First-principles data

| compound | space group | system | theory | remark | highest phonon wavenumber at q = 0 (without LO–TO splitting) [cm⁻¹] |
|---|---|---|---|---|---|
| Ga4AlN5 | I-4 | - | PET-OMAD-S (machine-learned potential) | without LO-TO splitting | 687 |
| hexagonal LaNi<sub>3</sub>Cu<sub>2</sub> | P6/mmm | (0001)-plane biaxial strain: +2.4%, cell clamped out of plane | PET-OMat-S (machine-learned potential) | without LO-TO splitting | 267 |